First-principles data

crystal, space group, system, method, remark, result
ZrPd5As, P4/mmm, "neutral As-on-Pd antisite (11-fold site), 28-atom cell, from the pure elements", PET-OMAD-S (machine-learned potential), -, formation energy E_f 1.49 eV
BaTiBi3(10-10) surface, P63/mmc, film thickness 13.0 Å, PET-OMAD-S (machine-learned potential), -, surface energy 0.25 J/m²
ordered Hg0.25Zn0.75Te, Pmm2, "Al_Zn defect (site 1 of 2), 1/12 substitution", DFT-r2SCAN, -, a-axis lattice constant 4.386 Å; length of lattice vector b 8.815 Å; length of lattice vector c 6.307 Å; mean dopant–neighbour distance over the 4 closest atoms 2.654 Å; change in cell volume per atom 1.197 %
W3PN2, P-62c, -, DFT-r2SCAN, -, density 14.33 g cm⁻³; average nearest-neighbour interatomic distance 2.261 Å; a-axis lattice constant 5.215 Å; length of lattice vector c 6.008 Å; avg. distance from N to its 6 NNs 2.280 Å; avg. distance from P to its 6 NNs 2.336 Å
ordered In0.25Al0.75As0.5Sb0.5, P-4m2, "Te_Sb defect, 1/8 substitution", PBEsol+D3(BJ), -, computed widest DOS gap near the Fermi level EF 0.872 eV; computed ε(lowest unoccupied) − ε(highest occupied) 0.000 eV
Ba2IrNiZn6(11-20) surface, R-3m, film thickness 6.6 Å, DFT-HSE06, -, work function Φ 3.25 eV
L21 MnCo2Sn, -, "Ga_Co defect, Ga doping level: 25%", WC, -, DOS within ~0.4 eV of EF 0.545 states/eV per atom; spin polarization near the Fermi level -18.21 %; total magnetic moment per cell 9.965 Bohr magnetons; maximum local spin moment 3.301 Bohr magnetons
In2Ga2Al2AsSb5, P1, -, DFT-HSE06, -, volume per atom 29.8 Å³ per atom
Cd3Zn3S4Se2, Cm, -, Stillinger-Weber (force field), -, bulk modulus B 69 GPa
SrPt2As2(001) surface, P21/c, film thickness 13.3 Å, mBEEF, -, work function Φ 4.07 eV
InGa2AsSb2, Imm2, "(100) surface, 8.6 Å film", WC, doubtful: it includes the strain energy of another functional's geometry, surface energy 0.52 J/m²
HfPd5Cu2(100) surface, I4/mmm, film thickness 10.0 Å, r2SCAN+SOC, -, work function Φ 4.52 eV
U2Fe2Sn(100) surface, P4/mbm, film thickness 3.6 Å, DFT-PBEsol, doubtful, DOS within ~0.2 eV of EF 2.224 states/eV per atom; spin polarization near the Fermi level 62.53 %
MgTiZn2, P4/mmm, "neutral Ti_Zn defect, simulation box of 32 atoms", DFT-PBEsol, -, DOS within ~0.4 eV of EF 0.682 states/eV per atom
ZrZnInAl, Pmmm, "Pb_In defect, 1/8 substitution", BEEF-vdW, -, DOS within ~0.4 eV of EF 0.299 states/eV per atom
BaPd2Ga(10-10) surface, P63/mmc, film thickness 7.6 Å, HSEsol, doubtful: it includes the strain energy of another functional's geometry, surface energy 1.11 J/m²
FeZn(110) surface, P4/mmm, film thickness 5.4 Å, r2SCAN+rVV10, -, DOS within ~0.2 eV of EF 0.784 states/eV per atom; spin polarization near the Fermi level -53.15 %; maximum local spin moment 2.913 Bohr magnetons
Hf3Ru4Al, Pmmm, -, DFT-HSE06, -, formation enthalpy -0.99 eV per atom
SrCrF4, I4/mcm, "neutral V_F defect, simulation box of 24 atoms", DFT-PBEsol, -, total magnetic moment per cell 17 Bohr magnetons; maximum local spin moment 3.429 Bohr magnetons
SrLa3Zn2, P4/mmm, -, DFT-PBEsol, -, volume per atom 30.8 Å³ per atom
TaRu2Rh, P4/mmm, "neutral Ta vacancy, 32-atom cell, from the pure elements", BEEF-vdW, doubtful: it includes the strain energy of another functional's geometry, formation energy E_f 4.26 eV
Pt7Cu, Fm-3m, "Pd_Cu defect, 1/4 substitution", DFT-r2SCAN, doubtful, ΔE_sub 0.63 eV
PbCd2STe2(11-20) surface, P3m1, film thickness 4.7 Å, DFT-HSE06, -, average nearest-neighbour interatomic distance 2.654 Å; film thickness measured between the outermost atomic centers 2.798 Å; min. internuclear distance 2.505 Å
BaPdSeS, P21/m, -, AM05, doubtful: the gap is so narrow that the bands may be inverted, electron band mass 0.60 m_e
FeCo5, P-62m, -, DFT-r2SCAN, -, DOS within ~0.4 eV of EF 0.962 states/eV per atom; spin polarization near the Fermi level -72.52 %; maximum local spin moment 2.778 Bohr magnetons
Ti2Sn, P63/mmc, -, rMS-RPBEl, "doubtful: the average over energy may be far from the value at the Fermi level itself, and can even change the other way", DOS within ~0.4 eV of EF 0.844 states/eV per atom
Pd2Au6Al, C2/m, -, DFT-HSE06, -, DOS within ~0.2 eV of EF 0.249 states/eV per atom
GeSi11, Fmm2, "In substituting for Si (site 6 of 8), 1 in 33", DD-r2SCANH, doubtful: the cell may not be fully relaxed, computed widest DOS gap near the Fermi level EF 0.483 eV
InGa2Sn, P4/nmm, "(100) surface, 7.4 Å film", DFT-r2SCAN, doubtful, DOS within ~0.2 eV of EF 0.341 states/eV per atom
LiCaAs, P4/nmm, "neutral Li_Ca defect, 24-atom supercell, referenced to the pure elements", DFT-r2SCAN, -, formation energy E_f 1.87 eV
TiTa2Mo6, P-31m, -, DFT-PBEsol, -, formation enthalpy -0.12 eV per atom
NiCdF6, R-3, "neutral V_Ni defect, 32-atom supercell, referenced to the pure elements", DFT-r2SCAN, -, formation energy E_f 10.83 eV